DFT results

Calculations on Y2TeO6 [P212121, orthorhombic] (absolute temperature 600 K) with r2SCAN yield a median phonon MFP for thermal transport of 20 nm, a median velocity of the phonons responsible for heat conduction of 3.2 km/s and a κ-weighted median phonon relaxation time of 5.5 ps.

With r2SCAN, we obtain for HoCuS2 [Pnma, orthorhombic] (absolute temperature 300 K) a median phonon MFP for thermal transport of 37 nm, a median velocity of the phonons responsible for heat conduction of 2.2 km/s and a κ-weighted median phonon relaxation time of 15 ps.

With r2SCAN+U, we obtain for V2MoF8 [C2/m] (at 300 K) a median phonon MFP for thermal transport of 25 nm, a median velocity of the phonons responsible for heat conduction of 2.7 km/s and a κ-weighted median phonon relaxation time of 8.8 ps.

Calculations on YbBi2O4Cl [P4/mmm, tetragonal] (absolute temperature 600 K) with r2SCAN yield a median phonon MFP for thermal transport of 11 nm, a median velocity of the phonons responsible for heat conduction of 2.2 km/s and a κ-weighted median phonon relaxation time of 5.2 ps.

With r2SCAN, we obtain for NaEuCu2F8 [I422, tetragonal] (absolute temperature 300 K) a median phonon MFP for thermal transport of 17 nm, a median velocity of the phonons responsible for heat conduction of 2.3 km/s and a κ-weighted median phonon relaxation time of 6.5 ps.

With r2SCAN+rVV10, we obtain for InSnSe [P-3m1, trigonal] (absolute temperature 600 K) a median phonon MFP for thermal transport of 15 nm, a median velocity of the phonons responsible for heat conduction of 1.5 km/s and a κ-weighted median phonon relaxation time of 9.1 ps.

With r2SCAN+rVV10, we obtain for La2NI3 [C2/m, monoclinic] (absolute temperature 300 K) a median phonon MFP for thermal transport of 17 nm, a median velocity of the phonons responsible for heat conduction of 1.5 km/s and a κ-weighted median phonon relaxation time of 11 ps.

Calculations on CaLaAl3O7 [Cmm2, orthorhombic] (absolute temperature 300 K) with r2SCAN yield a median phonon MFP for thermal transport of 12 nm, a median velocity of the phonons responsible for heat conduction of 3.2 km/s and a κ-weighted median phonon relaxation time of 3.1 ps.